Calculated properties

We ran DFT-PBEsol on InAsO$_{4}$ [C222$_{1}$, orthorhombic] (remark: doubtful: it relaxed to a cell whose proportions differ from the given one's by over 8%) and found that its hole mass (harmonic mean over directions) is 4.686 m_e, its shear modulus (Hill average) is 9.02 GPa, its Young's modulus (Hill average) is 23.15 GPa, its Poisson's ratio (Hill average) is 0.283 and its longitudinal speed of sound in a polycrystal is 2.506 km/s.
When C$_{4}$H$_{5}$ClN$_{2}$O$_{4}$ [P2$_{1}$/c, monoclinic] (at a pressure of 6 GPa) is calculated with DFT (LDA) (remark: doubtful), the hole mass (harmonic mean over directions) is 4.727 m_e.